Computed values

Task: estimate the EAM (force field) result for CoNi$_{5}$Al in I4mm, no. 107.
Answer: volume 11.6 Å³ per atom

Q: What does DFT-r2SCAN give for CaPt$_{4}$In$_{2}$Sn in R-3m, no. 166 (remark: doubtful: it relaxed to a cell whose proportions differ from the given one's by over 8%)?
A: The volume is 19.5 Å³ per atom.

Q: What does rSCAN give for NaBa$_{2}$O$_{6}$Br in Fm-3m, no. 225?
A: The volume is 13.6 Å³ per atom.

Q: What does rev-vdW-DF2 give for ordered Ge$_{0.75}$Si$_{0.25}$C in P-6m2, no. 187 (uniaxial strain ε = -1% along [11-20])?
A: The volume is 15.1 Å³ per atom.

Task: estimate the SevenNet-l3i5 (machine-learned potential) result for SrAg$_{6}$Sn$_{2}$ in P4/mmm, no. 123 (remark: doubtful: it relaxed to a cell whose proportions differ from the given one's by over 8%).
Answer: volume 22.8 Å³ per atom

Task: estimate the DFT-PBEsol result for Eu$_{2}$H$_{3}$Cl in P-3m1, no. 164 (+0.8% (0001) biaxial strain).
Answer: volume 14.8 Å³ per atom

Q: What does DFT-r2SCAN give for Ba$_{3}$Au$_{2}$Zn$_{2}$P$_{4}$ in P-3m1, no. 164 (pressurized to 4 GPa)?
A: The volume is 23.0 Å³ per atom.

Task: estimate the SevenNet-l3i5+D3(BJ) (machine-learned potential) result for MgLaLuO$_{4}$ in Aem2, no. 39 (pressurized to 6 GPa).
Answer: volume 12.2 Å³ per atom